{"compound": "diamond-cubic Ge", "space_group": "Fd-3m", "system": "gallium–vacancy pair (Ga_Ge–V_Ge), at the measured lattice, charge 0, spin 1/2, about Cs symmetry, nucleus: Ge with 4 Ge at 2.45 to 2.48 Å, 2.48 Å from the atom with the most spin, mean of 2 alike", "method": "PBEsol on HSE06 geometries", "remark": "sensitive to the k-mesh", "spin density integrated over the atom's Voronoi cell [electrons]": 0.035}
{"compound": "diamond(100)-(2×1), with one H on each dimer atom", "system": "O atom (in OH; bonded to H, and to C of the surface) of reacted atomic O (turned into OH (with H from the slab, on C)), coverage 0.99 per nm²", "method": "r2SCAN+rVV10", "remark": "other products may be lower", "r(O-H) [Å]": 0.96, "bond length between adsorbate O and surface C [Å]": 1.42, "z coordinate relative to the highest non-hydrogen atom of the slab without adsorbate [Å]": 1.3}
{"compound": "CuInP2S6-type monolayer of AgBiP2Se6 at the transition state of uniform polarization reversal", "system": "the polar form is taken with its dipole pointing up, doped by two symmetric gates, carriers at 300 K, atoms held fixed", "method": "r2SCAN+rVV10", "remark": "not checked against measurements", "electronic free energy relative to its polar form with 10×10¹³ holes per cm² [meV per 10-atom cell]": -10.47, "electronic free energy relative to its polar form with 3×10¹³ holes per cm² [meV per 10-atom cell]": -2.27, "electronic free energy relative to its polar form with 1×10¹³ holes per cm² [meV per 10-atom cell]": -0.01, "electronic free energy relative to its polar form with no carriers [meV per 10-atom cell]": 1.1, "electronic free energy relative to its polar form with 1×10¹³ electrons per cm² [meV per 10-atom cell]": 0.94, "electronic free energy relative to its polar form with 3×10¹³ electrons per cm² [meV per 10-atom cell]": 0.65}
{"compound": "SiH3/m-ZrO2(-111) (clean surface)", "system": "coverage 0.75 per nm², intact", "method": "HSE06-D3//r2SCAN+rVV10", "remark": "not checked against measurements", "adsorption energy, defined as E(adsorbate/surface) − E(surface) − E(free adsorbate) [eV]": -1.90}
{"compound": "wurtzite-type ZnS with cadmium substituted on 16.7% of the cation sites", "system": "stress-free, one quasi-random Zn40Cd8S48 cell, uniform polarization reversal through the layered hexagonal structure", "method": "r2SCAN+rVV10", "remark": "this method missed its lab check; real films switch at far lower fields", "intrinsic Ec from the steepest slope of the path (forward) [MV/cm]": 33.3, "intrinsic coercive field for backward switching, from the steepest slope of the energy path [MV/cm]": 33.3}
{"compound": "4H-SiC", "system": "ruthenium interstitial defect, net spin 1 μB at charge -1 and 0 μB at charge -2", "method": "DFT-HSE06", "remark": "such values missed their lab check", "reorganization energy in charge state -1, from the optimized geometry of charge state -2 [eV]": 0.51, "Huang–Rhys factor on the q = -1 potential energy surface, starting from the q = -2 structure": 17, "effective phonon frequency ħΩ for charge state -1 in the -1/-2 configuration coordinate diagram [meV]": 26, "reorganization energy in charge state -2, from the optimized geometry of charge state -1 [eV]": 0.58, "Huang–Rhys factor on the q = -2 potential energy surface, starting from the q = -1 structure": 15, "effective phonon frequency ħΩ for charge state -2 in the -1/-2 configuration coordinate diagram [meV]": 35}
{"compound": "TiAl3", "space_group": "I4/mmm", "system": "chromium at the titanium position", "method": "DFT-r2SCAN", "remark": "not checked against measurements", "Cr impurity formation energy, referenced to bulk Cr and bulk Ti [eV]": 1.31}
{"compound": "MoS2", "space_group": "P63/mmc", "system": "2H polytype, in tension along [0001], other stresses relaxed", "method": "rev-vdW-DF2", "Cauchy stress at 1% tensile strain [GPa]": 0.46, "Cauchy stress at 2.5% tensile strain [GPa]": 0.96, "Cauchy stress at 5% tensile strain [GPa]": 1.52, "Cauchy stress at 7.5% tensile strain [GPa]": 1.75, "Cauchy stress at 8.8% tensile strain [GPa]": 1.85, "Cauchy stress at 10% tensile strain [GPa]": 1.87}
{"compound": "bare monoclinic HfO2(001)", "system": "Si atom (in C6H15O3Si; bonded to 3 O, and to O of the surface) of reacted Si(OEt)4 (split into C6H15O3Si (on Hf and O) and C2H5O (on Hf)), coverage 0.95 per nm²", "method": "HSE06 ΔSCF on r2SCAN+rVV10 geometries", "remark": "not checked against measurements; the surface is metastable, as it has a lower form; other products may be lower", "core-level Si 2p3/2 binding-energy shift (relative to Si bonded to 4 O in gaseous Si(OEt)4) [eV]": 1.37}
{"compound": "elementary step SiH2I2* → SiHI2* + H* on tetragonal MoSi2(112) (Si termination) with (CH3)3CN pre-adsorbed at 2.4 per nm²", "system": "1.65 nm² cell", "method": "rev-vdW-DF2", "remark": "the barrier may be too low, as DFT didn't follow the whole path", "breaking Si-H bond distance at the TS [Å]": 1.89, "magnitude of the imaginary frequency at the transition state in the rigid-slab approximation [cm-1]": 718, "net Bader charge of the adsorbate at the transition state [e]": -0.50, "E_ZPE(TS) − E_ZPE(IS) [eV]": -0.13}
{"compound": "wurtzite AlN", "space_group": "P63mc", "system": "Si on Al's site next to Y on Al's site, charge 0, spin 1/2, about C1 symmetry, nucleus: Al with 4 N at 1.87 to 1.90 Å, 3.13 Å from the atom with the most spin", "method": "DFT-HSE06", "aluminum-27 nuclear quadrupole coupling eQV_zz/h [MHz]": -2.42, "quadrupole asymmetry parameter": 0.69, "spin density integrated over the atom's Voronoi cell [electrons]": 0.015, "s-orbital spin population in the atom's PAW sphere [electrons]": 0.004, "net p-electron spin within the atom's projector augmented-wave sphere [electrons]": 0.004, "d-orbital spin population in the atom's PAW sphere [electrons]": 0.002}
{"compound": "gaseous Cu(nacnac)(CNMe)⁻", "system": "doublet, anion of: (N,N'-dimethyl-2,4-pentanediiminato)(methyl isocyanide)copper", "method": "ωB97X-D3(BJ)", "remark": "the ion is at best metastable", "Hirshfeld charge on Cu [e]": 0.28, "Hirshfeld charge on the N,N'-dimethyl-2,4-pentanediiminato ligand [e]": -0.62, "Hirshfeld fragment charge, CNMe [e]": -0.65, "Hirshfeld atomic spin population of copper": 0.15, "Hirshfeld spin population on the N,N'-dimethyl-2,4-pentanediiminato ligand": 0.03, "Hirshfeld spin population on the methyl isocyanide ligand": 0.82}
{"compound": "cubic Y2O3", "system": "germanium–vacancy defect pair (Ge_Y–V_O), in its lowest form at each charge", "method": "DD-r2SCAN", "remark": "not checked against measurements", "defect relaxation volume in charge state +3 at EF = E_VBM [Å^3]": -7.5, "V_rel (q = +3, EF = CBM) [Å^3]": 6.5, "lower bound over defect orientations of the formation energy change per unit tensile biaxial strain in the (001) plane, charge +3, Fermi level at VBM [meV/%]": 67, "largest (most positive) strain derivative of the formation energy among defect orientations, (001) biaxial tension, charge state +3, Fermi level at the valence band maximum [meV/%]": 78, "strain sensitivity of the defect formation energy under [110] uniaxial tensile stress, signed minimum over orientations (q = +3, Fermi level at VBM) [meV/%]": -15, "upper limit over orientations of the formation energy vs. tensile strain slope, uniaxial stress along [110], charge +3, Fermi energy at the valence band edge [meV/%]": 76}
{"compound": "aqueous [TeO(C2H3O2)2(OH)3]⁻", "system": "octahedral, singlet, ligand bound by 2 carboxyl O; ligand, in any protonation state: acetate", "method": "ωB97M-V/SMD//B3LYP-D4 with no outer waters", "Te charge in Knizia's intrinsic atomic orbital scheme [e]": 2.75, "mean intrinsic atomic orbital charge per acetate ligand [e]": -0.55, "average OH ligand charge (IAO) [e]": -0.51, "q_IAO(O_oxo) [e]": -1.13, "most positive H atomic charge (IAO) [e]": 0.411}
{"compound": "gaseous IrCp(C2Me2)", "system": "name: (2-butyne)(cyclopentadienyl)iridium", "method": "binary-encounter-Bethe (BEB) theory on G0W0 levels//ωB97X-D3(BJ)", "remark": "not checked against measurements", "total ionization cross section at an incident electron energy of 50 eV [Å²]": 30.4, "total ionization cross section at an incident electron energy of 70 eV [Å²]": 31.5, "total ionization cross section at an incident electron energy of 100 eV [Å²]": 30.2, "total ionization cross section at an incident electron energy of 200 eV [Å²]": 23.6, "total ionization cross section at an incident electron energy of 500 eV [Å²]": 13.7, "total ionization cross section at an incident electron energy of 1000 eV [Å²]": 8.29}
{"compound": "β-Ga2O3 (C2/m) with V on 8.33% of the Ga sites (3.2×10²¹ cm⁻³)", "system": "periodic array of neutral dopants, site beside 6 O, at the undoped r2SCAN lattice, no spin-orbit coupling", "method": "HSE06 on r2SCAN geometries", "remark": "not checked against measurements; one dopant per cell can't show mixed charge states", "no. of free carriers per dopant (host conduction or valence band)": 0.00}
{"compound": "α-Ga2O3:Ti (R-3c) with 1.56% of Ga replaced by Ti (6.5 × 10^20 cm^-3)", "system": "periodic array of neutral dopants, at the undoped r2SCAN lattice, site symmetry 1, no spin-orbit coupling", "method": "TASK on r2SCAN geometries", "remark": "not checked against measurements; another form is close in energy, and other methods may prefer it", "net magnetic moment per dopant [μ_B]": 1, "local spin moment m_Ti [μ_B]": 0.94, "magnetic moment μNN on the neighbors of Ti [μ_B]": -0.09}
{"compound": "reaction Ru(cymene)(chd)* → Ru(chd)* + cymene* on Ru(10-15) precovered with 5.9 CO per nm²", "system": "1.69 nm² cell, chd: 1,3-cyclohexadiene, cymene: p-cymene", "method": "harmonic transition-state theory on optB88-vdW//rev-vdW-DF2", "remark": "the same calculation in rev-vdW-DF2 missed its lab check on clean surfaces' barriers; the barrier may be too high, as the path starts above the reactants' lowest state; any barrier to entering the layer is left out; only an estimate, as no saddle converged; may be too fast, as any rise to the separated fragments isn't counted", "log10(sr) at 300 °C, with sr the reactive sticking coefficient without blocking by the layer": 0.0}
{"compound": "monoclinic Ga2O3", "system": "iron–germanium defect pair (Fe_Ga–Ge_Ga), charge 0, spin 2, on the Ga site with 4 O at a mean 1.84 Å and the Ga site with 6 O at a mean 2.00 Å, about C1 symmetry, nucleus: O with 2 Ga at 1.81 Å and 1 Fe at 2.00 Å, 2.0 Å from the atom with the most spin", "method": "DFT-HSE06", "net p-electron spin within the atom's projector augmented-wave sphere [electrons]": 0.031}
{"compound": "amorphous InGaO_x (In/Ga = 1/5)", "system": "nearest metal to an H on metal at an O vacancy holding one H (charge +1)", "method": "HSE06 ΔSCF on r2SCAN geometries", "remark": "not checked against measurements; a learned potential made the glass; without the cell's charged background, about 0.2 eV higher per unit of positive charge; some sites aren't minima in HSE06; some sites include a lasting rearrangement of the glass", "mean Ga 2p core-level binding-energy shift over 24 Ga sites (relative to the Ga mean in the defect-free film) [eV]": 0.09, "lowest shift in Ga 2p core-electron binding energy (ΔCEBE) among 24 gallium sites, measured from the gallium mean in the defect-free film [eV]": -0.51, "Eb(Ga 2p, highest of 24 Ga sites) − Eb(Ga 2p, defect-free film mean) [eV]": 0.82, "Ga 2p core-level binding energy shift relative to the Ga average in the defect-free film, averaged over the 16 sites bonded to 3 O and 1 H [eV]": 0.09, "Ga 2p core-level binding energy shift relative to the Ga average in the defect-free film, averaged over the 8 sites bonded to 4 O and 1 H [eV]": 0.10}
{"compound": "α-cristobalite SiO2(101) slab bearing 4.9 single silanols (≡Si-OH) per square nanometer of surface", "system": "band of the rock of CH3 bonded to Si (the highest in wavenumber of 3 such; 3 modes per cell) at the reacting site before the step O-SiMe3* + AlCl3 → O-AlCl2* + SiMe3Cl (earlier: SiMe3(NMe2) binds at O-H and loses NMe2 as HNMe2), 1.6 nm² cell", "method": "DFT-PBEsol", "remark": "not checked against measurements; rough, from few k-points", "sum of the two in-plane components of the infrared intensity per cell [km/mol]": 390}
{"compound": "HfO2 with the monoclinic P21/c structure, Tm acceptors on 6.25% of the cation sublattice, O-site vacancies (1.56%) providing charge compensation", "system": "stress-free, one quasi-random Hf30Tm2O63 cell", "method": "r2SCAN+rVV10", "remark": "not checked against measurements", "relative energy with respect to the ferroelectric Pca2_1 phase [meV per formula unit]": -36.1}
{"compound": "A-type La2O3", "system": "nitrogen–nitrogen defect pair (N_O–N_O), charge -1, spin 1/2, on the O site with 6 La at a mean 2.73 Å and the O site with 4 La at a mean 2.39 Å, about Cs symmetry, nucleus: La with 6 O at 2.37 to 2.80 Å and 1 N at 2.74 Å, 2.74 Å from the atom with the most spin", "method": "DFT-HSE06", "remark": "this charge is never the stable one; the isotropic part lacks core polarization", "¹³⁹La Fermi contact hyperfine coupling [MHz]": -20.5, "anisotropic ¹³⁹La hyperfine coupling constant b (A∥ = a + 2b) [MHz]": -1.91}
{"compound": "Si_Al near the a-Al2O3/a-SiO2 interface", "system": "4.9 Å into the amorphous Al2O3 from interface 2, at a site bonded to 5 O", "method": "DFT-HSE06", "remark": "one site in one model; shallow levels aren't counted; includes a wider rearrangement of the stack", "lowest-formation-energy charge state with the Fermi level at the valence band edge of amorphous Al2O3 [e]": 3, "q at EF = E_CBM of amorphous Al2O3 [e]": -1}